rhombohedral AlLaO3 (R-3c) by B3LYP → lattice parameter along the a axis 5.412 Å, lattice constant c 13.195 Å; vs lab value: a = 3.79 Å (rhombohedrally distorted perovskite, pseudo-cubic cell)
γ′-Ni3Al (Pm-3m) by OFR2 → formation energy per atom -0.43 eV per atom; vs lab value: formation enthalpy -36.6 kcal/mol (L1_2)
C15 HfZn2 (Fd-3m) by RPBE → longitudinal sound speed c_l 4.23 km s⁻¹, transverse acoustic velocity 2.41 km s⁻¹, Θ_D 310 K; vs lab value: Debye temperature 289 K (cubic Laves, MgCu2 type, calorimetric, low-temperature heat capacity)
InNd4S9Sb (P43212) by GGA-PBE (remark: 4f levels left out) → calculated VBM–CBM gap 2.20 eV; vs lab value: InNd4S9Sb (tetragonal): band gap 2.12 eV